Simulation summary

* lanthanum yttrium zirconium nitride (LaY2ZrN4) (space group #10): DFT (r2SCAN) ρλ along the worst axis 21.8 ×10⁻¹⁶ Ω m²
* Ta-Cr-Zn compound TaCrZn (space group #166): DFT (r2SCAN) ρλ along the worst axis 35.5 ×10⁻¹⁶ Ω m², current spin polarization -14 %
* Ca3RhSn3 (space group C2/m): DFT (r2SCAN) ρλ along the worst axis 88.2 ×10⁻¹⁶ Ω m²
* Ba-Rh-Pt compound BaRhPt (space group #74): DFT (r2SCAN) ρλ along the worst axis 17.8 ×10⁻¹⁶ Ω m²
* LaCoGeSi2 (space group I4mm): DFT (r2SCAN) ρλ along the worst axis 21.0 ×10⁻¹⁶ Ω m²
* Y4NSe2S (space group #10): DFT (r2SCAN) ρλ along the worst axis 43.0 ×10⁻¹⁶ Ω m²
* Y5NbN6 (space group C2/m): DFT (r2SCAN) ρλ along the worst axis 19.6 ×10⁻¹⁶ Ω m²
* Ti4C3N (space group #166): DFT (r2SCAN) ρλ along the worst axis 26.8 ×10⁻¹⁶ Ω m²